Calculated properties

At the r²SCAN level, Pd12La4Sb (space group No. 229) (spin polarization neglected) shows a formation energy of -0.86 eV/atom.
At the r2SCAN+rVV10 level, Ba2LuBiO6 (space group Fm-3m) shows a formation energy of -2.75 eV/atom.
According to rev-vdW-DF2, GaIBr4Cl4 (space group No. 1) has a formation energy of -0.52 eV/atom.
At the r2SCAN+rVV10 level, ZnBiF6 (space group No. 148) shows a formation energy of -2.34 eV/atom.
At the r2SCAN+rVV10 level, Th2CaS3 (space group No. 139) shows a formation energy of -2.17 eV/atom.
At the r2SCAN+rVV10 level, CsBr4Cl (space group No. 63) shows a formation energy of -0.80 eV/atom.
As measured, SrB2F8 (phase not stated) has a formation enthalpy of -921 kcal/mol, or -3.63 eV/atom (298 K). According to r2SCAN+rVV10, SrB2F8 (space group No. 87) has a formation energy of -3.49 eV/atom.
At the r2SCAN+rVV10 level, ordered Cs0.5Li0.5BeCl3 (space group No. 1) shows a formation energy of -1.97 eV/atom.
According to r²SCAN, Pd4Th3 (space group No. 148) has a formation energy of -0.82 eV/atom.
At the r2SCAN+rVV10 level, Sn2I (space group No. 164) shows a formation energy of -0.16 eV/atom.
At the r²SCAN level, Cd2LaSbO6 (space group No. 146) shows a formation energy of -2.03 eV/atom.
At the r²SCAN level, NiCaSi3 (space group No. 99) shows a formation energy of -0.31 eV/atom.
According to r²SCAN, HgCu2Ba2O4 (space group No. 12) has a formation energy of -1.55 eV/atom.
At the r²SCAN level, RhSCl (space group No. 186) shows a formation energy of -0.76 eV/atom.
Experiment gives Bi2Te2Se (R-3m) a formation enthalpy of -112 kJ/mol. According to r2SCAN+rVV10, tetradymite-type Bi2Te2Se has a formation energy of -0.34 eV/atom.
At the r2SCAN+D4 level, SbCl5 (space group No. 194) shows a formation energy of -0.86 eV/atom.
According to r²SCAN, V3Fe3AsSe3 (space group No. 160) has a formation energy of -0.32 eV/atom.
According to r²SCAN, BaGe7P12 (space group No. 148) has a formation energy of -0.22 eV/atom.
At the r2SCAN+rVV10 level, LaAcI2Br4 (space group Pm) shows a formation energy of -2.16 eV/atom.
According to r2SCAN+rVV10, ScNaI3 (space group No. 188) has a formation energy of -1.31 eV/atom.
According to r²SCAN, PdPrSb (space group No. 216) has a formation energy of -1.21 eV/atom.
Experimentally, Al2Cu (I4/mcm) has a formation enthalpy of -9.75 kcal/mol (298 K). According to r²SCAN, Al2Cu (space group No. 189) has a formation energy of -0.10 eV/atom.
At the r2SCAN+rVV10 level, RbF2 (space group No. 139) shows a formation energy of -2.09 eV/atom.
At the r²SCAN level, Ga5Ni7Nb2 (space group No. 164) shows a formation energy of -0.38 eV/atom.
According to r²SCAN, WSr3N4 (space group No. 114) has a formation energy of -1.04 eV/atom.
At the r²SCAN level, Ga3Na2N3 (space group No. 156) shows a formation energy of -0.40 eV/atom.
At the HSE level, ZnGeAsP (space group No. 24) shows a formation energy of -0.25 eV/atom.
At the r²SCAN level, MnCa4O6 (space group No. 167) shows a formation energy of -2.95 eV/atom.
According to r2SCAN+rVV10, orthorhombic TiNiSi (space group Pnma) has a formation energy of -0.88 eV/atom.
According to r2SCAN+rVV10, Co2KAs2 (space group No. 139) has a formation energy of -0.37 eV/atom.
According to GGA-PBEsol, perovskite-type NbRbO3 (space group No. 38) has a formation energy of -2.53 eV/atom.
At the r²SCAN level, SnIn3NiLa (space group No. 63) shows a formation energy of -0.48 eV/atom.